First-principles data

According to rev-vdW-DF2, Al(Me-amd)I* → Al(Me-amd)* + I* on the Al/Ir-terminated IrAl(110) surface (Me-amd: N,N'-dimethylacetamidinate) has an Al-I bond length in the transition state (breaking bond) of 3.11 angstrom, a ν‡ (magnitude of the imaginary frequency, fixed slab) of 32 1/cm, a q_ads(TS), net Bader charge of 0.81 e and a zero-point energy correction to the forward activation energy of -0.01 eV.
At the rev-vdW-DF2 level, the reaction Al(iPr-amd)I2* → Al(iPr-amd)I* + I* on Al-terminated θ-CuAl2(001) (iPr-amd: N,N'-diisopropylacetamidinate) shows an Al-I bond length in the transition state (breaking bond) of 3.81 angstrom, a ν‡ (magnitude of the imaginary frequency, fixed slab) of 12 1/cm, a q_ads(TS), net Bader charge of -1.86 e and a zero-point energy correction to the forward activation energy of -0.01 eV.
According to rev-vdW-DF2, Al–I bond cleavage in Al(N(CH3)2)I* to give Al(N(CH3)2)* + I* on Al-terminated γ-TiAl(110) (remark: the saddle has no imaginary mode on a rigid slab) has an Al-I bond length in the transition state (breaking bond) of 3.61 angstrom, a q_ads(TS), net Bader charge of -1.18 e and a zero-point energy correction to the forward activation energy of -0.01 eV.
At the rev-vdW-DF2 level, the decomposition of chemisorbed or physisorbed Al(C2H5)3I to surface-bound Al(C2H5)3 and I on Al/Sc-terminated Al3Sc(111) shows an Al-I bond length in the transition state (breaking bond) of 3.54 angstrom, a ν‡ (magnitude of the imaginary frequency, fixed slab) of 21 1/cm, a q_ads(TS), net Bader charge of -0.83 e and a zero-point energy correction to the forward activation energy of 0.00 eV.